Relaxed structures from a DFT study of a Ge vacancy near the interface of SiO2 on relaxed Si0.25Ge0.75(001)

They can include metastable forms and reference structures, such as a clean host or a free molecule. Learned potentials proposed many of the starting structures, and made any amorphous part.

A periodic cell (Ge69H4O72Si66), relaxed in HSE06:
211
Lattice="11.2212 0 0 0 11.2212 0 0.0683 0.5976 30.4881" pbc="T T T"
H 2.661 8.441 0.013
O 10.548 5.576 0.149
O 11.165 0.294 0.413
Ge 1.649 7.426 0.544
O 5.388 9.277 0.478
O 3.586 11.093 0.523
Ge 6.638 1.178 0.555
Si 0.987 1.48 0.84
Si 4.79 4.825 0.768
Si 6.685 6.366 0.795
Si 9.632 4.49 0.935
Si 10.08 10.374 0.863
Si 5.886 8.37 1.753
Si 2.77 0.375 1.885
Ge 2.892 5.812 1.916
Ge 5.62 2.927 2.007
Ge 0.078 8.646 2.023
Ge 8.338 0.207 2.057
Ge 11.057 3.027 2.137
Ge 8.311 5.723 2.393
Ge 4.293 7.268 3.307
Ge 1.455 4.387 3.375
Ge 7.049 9.836 3.353
Ge 1.559 10.045 3.372
Ge 4.149 1.595 3.461
Ge 9.852 7.262 3.488
Ge 9.708 1.6 3.558
Ge 7.002 4.157 3.648
Ge 5.659 0.1 4.795
Ge 11.226 0.138 4.823
Ge 5.552 5.733 4.807
Ge 0.037 5.758 4.821
Si 2.92 8.637 4.763
Si 2.738 2.988 4.88
Si 8.464 8.634 4.863
Si 8.458 2.935 5.061
Ge 1.504 7.198 6.116
Ge 7.023 7.197 6.133
Si 4.18 4.336 6.195
Si 4.214 10.001 6.176
Si 9.834 9.985 6.245
Ge 1.245 1.63 6.333
Si 9.86 4.379 6.28
Ge 7.157 1.448 6.373
Ge 8.44 5.82 7.547
Ge 0.038 8.549 7.527
Ge 5.611 8.608 7.539
Ge 2.816 0.185 7.561
Ge 5.62 2.941 7.567
Ge 2.834 5.756 7.565
Ge 8.747 0.165 7.921
Ge 10.934 2.965 7.953
Ge 7.102 4.337 8.935
Ge 1.433 9.95 8.947
Ge 4.21 1.579 9.017
Ge 1.42 4.373 8.992
Ge 4.226 7.191 8.957
Ge 9.835 7.197 9.006
Ge 7.08 9.937 8.963
Si 8.761 2.995 10.108
Ge 11.03 11.344 10.183
Si 2.821 2.995 10.369
Ge 5.621 5.731 10.367
Ge 0.046 5.79 10.403
Si 8.393 8.546 10.386
Si 2.872 8.601 10.389
Ge 5.688 11.38 10.363
Ge 1.335 1.591 11.638
Ge 7.261 1.628 11.588
Si 4.219 4.342 11.731
Si 9.87 4.348 11.713
Si 9.768 9.936 11.687
Si 4.262 9.985 11.714
Ge 1.49 7.185 11.758
Ge 7.011 7.155 11.767
Ge 5.753 3.041 13.034
Ge 2.848 11.385 13.04
Ge 8.431 5.701 13.101
Ge 11.199 8.566 13.051
Ge 8.501 11.377 13.122
Ge 11.247 3.01 13.163
Ge 2.856 5.71 13.181
Ge 5.581 8.581 13.17
Ge 4.361 1.605 14.441
Ge 1.394 9.972 14.391
Ge 9.841 7.091 14.508
Ge 7.099 9.936 14.528
Ge 9.854 1.602 14.589
Ge 7.018 4.437 14.641
Ge 4.148 7.19 14.618
Ge 1.463 4.337 14.681
Si 8.52 8.54 15.889
Si 2.664 8.601 15.89
Ge 0.1 11.366 15.92
Ge 5.755 11.386 15.922
Si 2.932 2.87 15.955
Si 8.448 3.01 15.955
Ge 11.251 5.82 16.092
Ge 5.593 5.914 16.1
Ge 3.789 10.381 16.977
Si 2.074 0.873 17.069
Si 10.324 9.526 17.073
Si 0.835 7.839 17.233
Si 7.223 1.556 17.305
Si 4.288 4.285 17.325
Si 7.085 7.388 17.397
Ge 9.923 4.202 17.453
H 10.949 3.16 17.929
O 8.405 0.894 18.266
O 7.786 6.276 18.341
O 3.314 5.06 18.439
O 6.506 8.528 18.442
H 4.01 10.032 18.447
Si 5.559 2.67 18.507
O 9.901 9.957 18.608
O 1.885 0.836 18.727
O 4.382 1.607 18.936
O 1.016 7.704 18.883
Si 8.899 5.489 19.202
Si 9.013 11.082 19.355
O 0.922 5.218 19.605
Si 2.949 1.594 19.683
Si 2.413 4.63 19.715
O 2.31 3.051 19.83
O 9.963 6.582 19.768
O 6.205 3.199 19.892
Si 6.663 9.147 19.933
Si 0.342 6.69 19.952
O 7.722 10.358 20.016
O 9.967 0.612 20.452
O 8.154 4.817 20.482
O 5.219 9.686 20.461
Si 6.708 4.269 20.969
O 5.603 5.444 21.046
O 7.147 8.006 20.992
O 3.201 1.001 21.147
O 3.015 5.146 21.106
O 3.985 7.526 21.283
O 0.685 7.11 21.468
Si 4.236 5.988 21.697
Si 4.436 9.012 21.72
Si 10.576 11.488 21.927
O 3.146 9.854 22.181
O 10.084 9.978 22.175
O 0.967 11.484 22.155
O 6.837 3.495 22.367
Si 2.574 11.367 22.354
Si 6.943 8.013 22.602
O 5.556 8.824 22.9
O 9.935 1.267 23.015
Si 0.516 6.886 23.057
O 6.89 6.51 23.172
O 4.204 5.813 23.302
O 8.161 8.703 23.35
O 11.035 5.476 23.405
Si 9.683 9.149 23.486
O 10.755 7.988 23.68
O 3.111 0.67 23.789
O 1.933 6.991 23.808
Si 6.578 3.059 23.894
O 5.22 2.214 24.067
O 7.746 2.039 24.324
Si 9.353 1.961 24.351
O 9.908 3.45 24.413
Si 3.216 6.301 24.49
Si 10.15 5.001 24.672
Si 7.174 5.933 24.662
O 6.561 4.432 24.774
O 8.772 5.828 24.828
O 9.692 10.034 24.798
Si 4.093 1.383 24.87
O 2.82 5.019 25.372
O 3.952 7.387 25.427
O 9.794 1.193 25.704
O 3.212 2.451 25.69
O 6.534 6.989 25.725
O 10.964 5.191 26.046
Si 10.223 10.892 26.014
O 4.744 11.577 25.959
O 0.614 10.78 26.131
Si 3.231 3.877 26.425
Si 5.193 7.593 26.446
O 5.213 9.158 26.88
O 4.657 4.184 27.114
Si 4.502 10.583 27.234
O 9.58 10.293 27.373
O 2.897 10.433 27.389
Si 1.418 11.029 27.517
O 2.187 3.837 27.631
Si 10.73 5.095 27.632
O 1.321 1.381 27.821
O 5 6.71 27.789
O 9.227 5.591 27.996
O 10.948 3.568 28.17
Si 5.24 5.171 28.247
O 0.576 6.103 28.327
Si 1.178 2.867 28.406
O 6.802 4.772 28.368
Si 10.297 9.76 28.72
O 0.634 10.232 28.687
O 5.017 11.157 28.682
O 10.336 8.165 28.906
Si 8.069 5.435 29.11
Si 0.163 7.09 29.549
O 4.534 4.993 29.69
H 7.354 2.375 29.8
O 7.527 6.822 29.796
O 1.563 2.822 29.967
O 9.501 10.408 29.959
O 8.665 4.475 30.29
Si 5.092 11.321 30.323

A periodic cell (Ge69H4O72Si66, net moment 2 μB), relaxed in HSE06:
211
Lattice="11.2212 0 0 0 11.2212 0 0.0683 0.5976 30.4881" pbc="T T T"
O 10.563 5.574 0.127
O 11.144 0.304 0.387
Ge 6.675 1.17 0.513
Ge 1.667 7.418 0.504
O 5.377 9.293 0.472
O 3.587 11.118 0.465
Si 4.799 4.826 0.737
Si 0.974 1.481 0.816
Si 6.686 6.379 0.755
Si 10.086 10.363 0.846
Si 9.635 4.5 0.914
Si 5.883 8.371 1.732
Si 2.768 0.377 1.832
Ge 5.665 2.932 1.943
Ge 2.907 5.815 1.891
Ge 8.344 0.188 2.044
Ge 0.1 8.635 1.987
Ge 11.058 3.036 2.118
Ge 8.313 5.754 2.355
Ge 1.461 4.404 3.349
Ge 4.299 7.267 3.297
Ge 7.051 9.818 3.337
Ge 1.586 10.028 3.324
Ge 4.172 1.606 3.358
Ge 9.713 1.596 3.529
Ge 9.864 7.272 3.461
Ge 7.011 4.184 3.601
Ge 5.604 11.306 4.709
Ge 0.045 0.135 4.754
Si 2.818 3.007 4.784
Ge 5.569 5.746 4.798
Ge 0.035 5.765 4.807
Si 2.919 8.626 4.756
Si 8.475 8.628 4.855
Si 8.438 2.938 5.003
Ge 1.48 7.22 6.131
Ge 7.042 1.469 6.23
Ge 1.398 1.607 6.168
Si 9.866 4.345 6.235
Si 4.181 4.36 6.183
Ge 7.062 7.167 6.154
Si 4.232 9.977 6.163
Si 9.862 10.007 6.193
Ge 2.84 0.169 7.54
Ge 5.647 8.611 7.543
Ge 5.602 2.947 7.552
Ge 2.809 5.753 7.568
Ge 8.473 5.76 7.576
Ge 0.024 8.598 7.554
Ge 8.604 0.233 7.687
Ge 11.118 2.858 7.683
Ge 4.204 1.58 9.012
Ge 1.399 4.316 8.979
Ge 7.136 4.253 8.966
Ge 4.219 7.202 8.953
Ge 9.833 7.2 9.007
Ge 7.1 9.99 8.97
Ge 1.376 10.053 8.979
Ge 11.063 0.332 10.318
Si 8.611 2.844 10.35
Si 2.834 3 10.388
Ge 5.639 5.73 10.366
Ge 11.224 5.733 10.387
Si 2.827 8.616 10.387
Si 8.43 8.598 10.383
Ge 5.652 11.373 10.383
Si 4.215 4.366 11.743
Ge 1.449 7.161 11.737
Si 4.238 9.968 11.731
Si 9.791 10.004 11.699
Ge 1.418 1.622 11.756
Ge 7.115 1.586 11.756
Si 9.84 4.306 11.752
Ge 7.032 7.181 11.751
Ge 11.185 8.572 13.047
Ge 5.669 3.059 13.129
Ge 8.423 5.714 13.117
Ge 2.887 11.382 13.114
Ge 0.033 3.023 13.221
Ge 2.832 5.723 13.189
Ge 5.58 8.573 13.175
Ge 8.475 11.356 13.186
Ge 1.39 9.961 14.404
Ge 4.338 1.605 14.54
Ge 9.839 7.1 14.518
Ge 9.841 1.604 14.619
Ge 4.137 7.192 14.627
Ge 7.08 9.913 14.573
Ge 1.458 4.355 14.722
Ge 7.004 4.457 14.665
Si 8.512 8.523 15.916
Si 2.655 8.601 15.909
Ge 0.087 11.355 15.933
Si 2.896 2.874 16.019
Si 8.431 3.019 15.975
Ge 5.753 11.372 15.978
Ge 11.24 5.831 16.113
Ge 5.571 5.919 16.125
Ge 3.768 10.379 17.013
Si 2.048 0.869 17.105
Si 10.311 9.522 17.091
Si 0.825 7.843 17.25
Si 7.213 1.558 17.331
Si 4.271 4.294 17.363
Si 7.07 7.384 17.418
Ge 9.911 4.21 17.468
H 10.936 3.167 17.942
O 8.407 0.914 18.289
O 7.758 6.27 18.369
Si 5.545 2.67 18.529
O 3.305 5.077 18.478
O 6.5 8.538 18.452
H 3.971 10.02 18.483
O 9.889 9.96 18.624
O 1.861 0.826 18.763
O 1.007 7.71 18.899
O 4.362 1.61 18.951
Si 8.888 5.493 19.217
Si 9.007 11.09 19.369
O 0.907 5.227 19.636
Si 2.931 1.597 19.703
Si 2.396 4.635 19.743
O 2.291 3.055 19.841
O 9.948 6.593 19.778
O 6.202 3.181 19.916
Si 6.658 9.156 19.942
Si 0.327 6.702 19.967
O 7.712 10.371 20.027
O 9.966 0.614 20.463
O 8.15 4.813 20.497
O 5.213 9.69 20.473
Si 6.706 4.262 20.982
O 7.145 8.011 20.996
O 3 5.138 21.14
O 5.592 5.43 21.053
O 3.192 1.008 21.167
O 3.982 7.521 21.277
O 0.669 7.14 21.478
Si 4.231 5.985 21.705
Si 4.428 9.006 21.724
Si 10.569 11.479 21.936
O 3.139 9.847 22.185
O 10.076 9.967 22.175
O 0.959 11.474 22.169
O 6.851 3.494 22.381
Si 2.566 11.36 22.363
Si 6.937 8.008 22.605
O 5.546 8.812 22.906
O 9.92 1.254 23.023
Si 0.505 6.9 23.063
O 6.891 6.5 23.163
O 4.209 5.829 23.312
O 11.023 5.486 23.389
O 8.152 8.697 23.359
Si 9.673 9.15 23.493
O 10.75 7.995 23.707
O 3.104 0.659 23.798
O 1.927 6.996 23.808
Si 6.577 3.055 23.903
O 5.213 2.216 24.056
O 7.738 2.031 24.346
Si 9.346 1.96 24.354
O 9.894 3.453 24.386
Si 3.207 6.306 24.491
Si 10.142 5 24.654
Si 7.169 5.929 24.657
O 6.557 4.428 24.781
O 8.767 5.828 24.827
O 9.674 10.057 24.791
Si 4.091 1.383 24.864
O 2.805 5.016 25.359
O 3.936 7.389 25.436
O 9.807 1.207 25.71
O 3.21 2.449 25.684
O 6.526 6.99 25.71
O 4.753 11.58 25.947
O 10.965 5.181 26.023
Si 10.224 10.9 26.008
O 0.616 10.771 26.119
Si 3.226 3.878 26.412
Si 5.19 7.595 26.438
O 5.219 9.161 26.865
O 4.655 4.194 27.09
Si 4.509 10.585 27.218
O 9.583 10.297 27.366
O 2.904 10.436 27.377
Si 1.423 11.027 27.504
O 2.187 3.837 27.621
Si 10.727 5.087 27.608
O 1.322 1.379 27.803
O 5.008 6.716 27.784
O 9.226 5.586 27.97
O 10.942 3.56 28.144
Si 5.238 5.173 28.228
O 0.579 6.091 28.3
Si 1.173 2.865 28.386
O 6.799 4.769 28.355
Si 10.303 9.755 28.706
O 0.639 10.233 28.677
O 5.037 11.159 28.659
O 10.348 8.158 28.878
Si 8.069 5.438 29.085
Si 0.174 7.082 29.519
O 4.521 4.993 29.665
H 7.426 2.328 29.758
O 7.53 6.833 29.759
O 1.551 2.827 29.948
O 9.503 10.388 29.949
O 8.665 4.485 30.271
Si 5.102 11.332 30.296
H 2.738 9.037 30.458

A periodic cell (Ge69H4O72Si66, charge -1, net moment 1 μB), relaxed in HSE06:
211
Lattice="11.2212 0 0 0 11.2212 0 0.0683 0.5976 30.4881" pbc="T T T"
H 2.622 8.453 0.004
O 10.51 5.595 0.143
O 11.098 0.325 0.386
O 5.342 9.295 0.482
O 3.536 11.111 0.504
Ge 6.6 1.197 0.562
Ge 1.617 7.442 0.556
Si 0.932 1.496 0.83
Si 4.759 4.841 0.766
Si 6.65 6.386 0.786
Si 9.597 4.514 0.946
Si 10.038 10.39 0.862
Si 5.849 8.383 1.755
Si 2.71 0.392 1.866
Ge 2.863 5.825 1.923
Ge 5.582 2.948 2.01
Ge 0.041 8.668 2.03
Ge 8.299 0.217 2.062
Ge 11.02 3.047 2.14
Ge 8.274 5.761 2.391
Ge 4.259 7.286 3.314
Ge 4.076 1.617 3.429
Ge 1.412 4.413 3.385
Ge 7.006 9.845 3.355
Ge 1.52 10.067 3.381
Ge 9.812 7.298 3.505
Ge 9.669 1.618 3.562
Ge 6.972 4.186 3.64
Ge 5.563 0.112 4.736
Ge 11.181 0.155 4.837
Ge 5.524 5.755 4.809
Ge 11.212 5.783 4.835
Si 2.875 8.649 4.773
Si 2.693 3.006 4.881
Si 8.437 8.682 4.892
Si 8.394 2.942 5.054
Ge 1.439 7.244 6.145
Ge 7.001 7.213 6.139
Si 4.13 4.37 6.189
Si 4.18 10.007 6.177
Ge 7.027 1.429 6.279
Ge 1.219 1.635 6.343
Si 9.825 4.375 6.277
Si 9.757 10.077 6.3
Ge 5.577 2.957 7.523
Ge 8.423 5.825 7.546
Ge 5.597 8.625 7.549
Ge 2.794 0.19 7.576
Ge 2.795 5.785 7.572
Ge 11.21 8.628 7.563
Ge 8.607 0.37 7.894
Ge 10.907 2.963 7.954
Ge 7.129 4.275 8.907
Ge 7.087 9.97 8.93
Ge 4.213 1.585 9.012
Ge 1.419 4.359 8.99
Ge 4.241 7.174 8.961
Ge 9.831 7.198 9.006
Ge 1.435 9.973 9.007
Si 8.831 2.836 9.959
Ge 5.672 5.704 10.344
Si 2.847 3.003 10.38
Ge 0.042 5.772 10.398
Si 2.889 8.582 10.391
Si 8.426 8.594 10.366
Ge 5.683 11.366 10.36
Ge 11.18 11.418 10.359
Ge 7.29 1.601 11.557
Si 9.877 4.256 11.639
Si 4.261 4.338 11.727
Ge 7.064 7.154 11.735
Si 9.835 9.938 11.704
Si 4.284 9.963 11.725
Ge 1.472 1.587 11.752
Ge 1.5 7.162 11.754
Ge 5.791 3.015 13.019
Ge 8.476 5.658 13.05
Ge 11.218 8.536 13.066
Ge 2.94 11.369 13.112
Ge 8.526 11.361 13.115
Ge 0.055 3.004 13.163
Ge 2.882 5.697 13.173
Ge 5.622 8.555 13.155
Ge 1.425 9.95 14.395
Ge 4.436 1.591 14.481
Ge 9.873 7.042 14.498
Ge 7.134 9.912 14.523
Ge 9.879 1.589 14.58
Ge 7.052 4.426 14.615
Ge 4.176 7.177 14.607
Ge 1.49 4.326 14.681
Si 8.471 2.998 15.944
Si 8.555 8.506 15.877
Si 2.695 8.582 15.894
Ge 0.124 11.351 15.915
Ge 5.809 11.355 15.948
Si 2.962 2.856 15.956
Ge 0.062 5.8 16.099
Ge 5.623 5.897 16.083
Ge 3.816 10.366 16.979
Si 2.1 0.859 17.062
Si 10.351 9.509 17.063
Si 0.862 7.825 17.231
Si 7.254 1.544 17.307
Si 4.312 4.279 17.32
Ge 9.945 4.183 17.45
Si 7.109 7.37 17.385
H 10.954 3.138 17.954
O 8.438 0.906 18.287
O 3.344 5.063 18.443
O 7.795 6.263 18.352
O 6.531 8.516 18.433
Si 5.583 2.663 18.498
H 4.018 10.023 18.454
O 9.92 9.944 18.601
O 1.91 0.826 18.726
O 4.411 1.595 18.938
O 1.033 7.697 18.889
Si 8.916 5.471 19.194
Si 9.039 11.071 19.349
O 0.943 5.211 19.613
Si 2.975 1.589 19.673
Si 2.437 4.626 19.709
O 2.339 3.048 19.824
O 9.977 6.566 19.768
O 6.217 3.188 19.895
Si 0.354 6.681 19.948
Si 6.686 9.137 19.919
O 7.749 10.345 20.014
O 9.993 0.598 20.453
O 8.172 4.806 20.485
O 5.243 9.68 20.453
Si 6.723 4.263 20.962
O 5.619 5.44 21.045
O 7.161 7.996 20.986
O 3.219 1.004 21.146
O 3.03 5.141 21.108
O 4.002 7.523 21.28
O 0.685 7.111 21.468
Si 4.252 5.984 21.693
Si 4.455 9.011 21.709
Si 10.595 11.486 21.928
O 3.167 9.854 22.173
O 10.101 9.978 22.187
O 0.985 11.481 22.16
Si 2.593 11.367 22.347
O 6.846 3.498 22.369
Si 6.954 8.008 22.593
O 5.572 8.827 22.894
O 9.95 1.271 23.012
Si 0.519 6.889 23.054
O 6.889 6.508 23.172
O 4.215 5.813 23.3
O 8.176 8.69 23.342
O 11.032 5.482 23.406
Si 9.692 9.148 23.492
O 10.771 7.993 23.693
O 3.124 0.666 23.787
O 1.94 6.989 23.797
Si 6.584 3.061 23.893
O 5.224 2.219 24.072
O 7.751 2.034 24.318
Si 9.359 1.966 24.344
O 9.901 3.46 24.41
Si 3.22 6.299 24.482
Si 10.146 5.01 24.672
Si 7.17 5.937 24.663
O 6.567 4.431 24.778
O 8.769 5.839 24.827
O 9.674 10.037 24.802
Si 4.096 1.386 24.872
O 2.815 5.018 25.36
O 3.948 7.389 25.42
O 9.8 1.199 25.698
O 3.207 2.453 25.684
O 6.527 6.993 25.723
O 10.953 5.205 26.047
Si 10.214 10.896 26.014
O 4.742 11.582 25.963
O 0.605 10.771 26.127
Si 3.218 3.879 26.421
Si 5.184 7.597 26.445
O 5.2 9.164 26.878
O 4.641 4.19 27.111
Si 4.49 10.589 27.24
O 9.566 10.309 27.373
O 2.883 10.438 27.38
Si 1.405 11.034 27.515
O 2.164 3.84 27.617
Si 10.706 5.103 27.634
O 1.305 1.389 27.801
O 4.985 6.715 27.783
O 9.202 5.595 27.991
O 10.922 3.569 28.149
Si 5.219 5.176 28.25
O 0.555 6.102 28.336
Si 1.152 2.872 28.395
O 6.781 4.778 28.366
Si 10.28 9.769 28.722
O 0.616 10.249 28.688
O 4.996 11.166 28.684
O 10.325 8.173 28.883
Si 8.044 5.448 29.111
Si 0.143 7.101 29.553
O 4.502 5.004 29.683
H 7.312 2.38 29.796
O 7.494 6.838 29.782
O 1.524 2.833 29.955
O 9.472 10.403 29.956
O 8.636 4.492 30.293
Si 5.054 11.34 30.332

A periodic cell (Ge69H4O72Si66, charge -2), relaxed in HSE06:
211
Lattice="11.2212 0 0 0 11.2212 0 0.0683 0.5976 30.4881" pbc="T T T"
O 10.549 5.563 0.101
O 11.129 0.322 0.362
Ge 6.672 1.173 0.529
Ge 1.666 7.426 0.524
O 5.365 9.286 0.462
O 3.573 11.123 0.456
Si 4.8 4.829 0.748
Si 0.965 1.486 0.828
Si 6.683 6.382 0.764
Si 9.631 4.497 0.921
Si 10.081 10.379 0.854
Si 5.877 8.376 1.738
Si 2.758 0.38 1.838
Ge 2.908 5.816 1.903
Ge 5.653 2.933 1.958
Ge 0.091 8.652 1.995
Ge 8.341 0.191 2.064
Ge 11.056 3.042 2.133
Ge 8.313 5.755 2.357
Ge 4.298 7.274 3.31
Ge 7.033 9.816 3.348
Ge 1.575 10.044 3.34
Ge 4.156 1.605 3.367
Ge 1.461 4.416 3.367
Ge 9.859 7.282 3.465
Ge 9.71 1.602 3.552
Ge 7.011 4.182 3.611
Ge 5.599 0.102 4.724
Ge 0.035 0.14 4.795
Si 2.802 3.001 4.803
Ge 5.57 5.743 4.81
Ge 0.02 5.779 4.815
Si 2.908 8.637 4.767
Si 8.474 8.633 4.862
Si 8.433 2.946 5.03
Ge 1.472 7.235 6.147
Ge 1.343 1.674 6.209
Si 9.922 4.323 6.25
Si 4.181 4.361 6.193
Ge 7.059 7.164 6.167
Si 4.217 9.987 6.175
Si 9.786 10.049 6.223
Ge 7.076 1.414 6.254
Ge 2.804 0.199 7.54
Ge 5.627 2.926 7.542
Ge 8.493 5.735 7.566
Ge 2.798 5.751 7.587
Ge 5.648 8.622 7.56
Ge 11.21 8.632 7.552
Ge 8.745 0.403 7.813
Ge 10.934 2.727 7.81
Ge 1.355 4.271 8.901
Ge 4.218 7.202 8.945
Ge 7.144 10.03 8.892
Ge 4.205 1.582 9.015
Ge 7.224 4.164 8.97
Ge 9.829 7.197 9.01
Ge 1.294 10.132 8.994
Ge 10.892 0.484 10.35
Si 8.814 2.662 10.317
Ge 5.672 5.691 10.336
Si 2.812 3.012 10.364
Ge 11.239 5.709 10.362
Si 2.801 8.647 10.369
Si 8.414 8.617 10.36
Ge 5.678 11.36 10.356
Ge 7.15 1.586 11.729
Si 9.853 4.278 11.736
Si 4.218 4.354 11.72
Ge 1.443 7.16 11.714
Ge 7.04 7.173 11.726
Si 4.244 9.976 11.712
Si 9.782 10.002 11.704
Ge 1.414 1.617 11.752
Ge 11.182 8.567 13.034
Ge 5.682 3.045 13.1
Ge 8.434 5.7 13.089
Ge 2.893 11.388 13.1
Ge 0.054 3.033 13.224
Ge 2.84 5.723 13.164
Ge 5.582 8.564 13.15
Ge 8.457 11.338 13.191
Ge 1.393 9.959 14.388
Ge 4.35 1.601 14.528
Ge 9.844 7.091 14.502
Ge 9.844 1.601 14.599
Ge 7.006 4.451 14.642
Ge 4.138 7.191 14.61
Ge 7.073 9.895 14.578
Ge 1.474 4.359 14.718
Si 8.518 8.51 15.914
Si 2.656 8.598 15.898
Ge 0.089 11.356 15.921
Si 2.907 2.873 16.012
Si 8.43 3.011 15.96
Ge 5.754 11.364 15.977
Ge 11.25 5.834 16.104
Ge 5.579 5.919 16.108
Ge 3.762 10.378 17.009
Si 2.046 0.871 17.096
Si 10.318 9.521 17.08
Si 0.828 7.842 17.242
Si 7.219 1.55 17.32
Si 4.281 4.294 17.349
Ge 9.911 4.21 17.447
Si 7.074 7.375 17.412
H 10.924 3.174 17.961
O 8.407 0.922 18.308
O 7.745 6.275 18.399
Si 5.555 2.672 18.511
O 3.322 5.068 18.489
O 6.504 8.536 18.455
H 3.949 10.02 18.484
O 9.899 9.96 18.624
O 1.864 0.835 18.766
O 1.01 7.709 18.902
O 4.374 1.614 18.958
Si 8.893 5.483 19.204
Si 9.017 11.088 19.362
O 0.917 5.22 19.646
Si 2.941 1.596 19.696
Si 2.408 4.631 19.745
O 9.951 6.579 19.789
O 2.304 3.053 19.875
O 6.2 3.179 19.915
Si 6.67 9.155 19.937
Si 0.33 6.696 19.958
O 7.731 10.363 20.041
O 9.976 0.609 20.468
O 8.163 4.803 20.499
O 5.23 9.697 20.483
Si 6.716 4.258 20.97
O 7.149 8.011 21
O 3.006 5.147 21.145
O 5.604 5.43 21.06
O 3.203 0.998 21.162
O 3.998 7.524 21.286
O 0.67 7.136 21.476
Si 4.242 5.985 21.705
Si 4.444 9.011 21.727
Si 10.58 11.478 21.935
O 3.151 9.846 22.196
O 10.091 9.965 22.183
O 0.969 11.473 22.177
O 6.857 3.494 22.376
Si 2.578 11.361 22.361
Si 6.945 8.01 22.605
O 5.558 8.818 22.915
O 9.932 1.253 23.025
Si 0.51 6.892 23.057
O 6.896 6.503 23.167
O 4.217 5.827 23.314
O 11.029 5.479 23.391
O 8.162 8.697 23.361
Si 9.683 9.146 23.496
O 10.754 7.985 23.708
O 3.113 0.665 23.797
O 1.931 6.992 23.804
Si 6.583 3.057 23.896
O 5.221 2.216 24.055
O 7.745 2.031 24.339
Si 9.353 1.959 24.354
O 9.9 3.451 24.394
Si 3.213 6.305 24.49
Si 10.148 5.001 24.66
Si 7.172 5.931 24.659
O 6.563 4.428 24.777
O 8.77 5.827 24.823
O 9.683 10.05 24.795
Si 4.098 1.387 24.867
O 2.808 5.019 25.359
O 3.941 7.393 25.43
O 9.804 1.202 25.709
O 3.218 2.458 25.68
O 6.528 6.993 25.709
O 4.761 11.585 25.948
O 10.969 5.19 26.025
Si 10.229 10.897 26.014
O 0.621 10.779 26.115
Si 3.232 3.884 26.419
Si 5.191 7.599 26.44
O 5.219 9.167 26.857
O 4.662 4.204 27.085
Si 4.513 10.592 27.228
O 9.588 10.295 27.366
O 2.905 10.443 27.361
Si 1.425 11.037 27.504
O 2.193 3.84 27.623
Si 10.729 5.1 27.616
O 1.327 1.392 27.786
O 5.004 6.719 27.778
O 9.224 5.59 27.962
O 10.947 3.567 28.134
Si 5.244 5.177 28.236
O 6.806 4.778 28.337
O 0.584 6.104 28.294
Si 1.175 2.871 28.395
Si 10.307 9.759 28.718
O 0.642 10.245 28.671
O 5.035 11.164 28.66
O 10.359 8.164 28.869
Si 8.07 5.444 29.091
Si 0.184 7.089 29.532
O 4.526 4.994 29.662
H 7.404 2.31 29.75
O 7.523 6.836 29.751
O 1.55 2.829 29.948
O 9.501 10.399 29.945
O 8.665 4.481 30.262
Si 5.098 11.337 30.314
H 2.724 9.034 30.431
